- CsLiZnSe2 [I-4m2], on the lattice of CsLiZnS2: r2SCAN meta-GGA lowest zone-centre optic mode frequency (negative when imaginary) 79.14 1/cm, direction-averaged optical dielectric constant 4.960, directionally averaged long-wavelength refractive index 2.227, optical anisotropy Δn (ne − no) -0.110